Rb2NbSeCl5 (space group I4mm) / optB88-vdW / bulk modulus: 19 GPa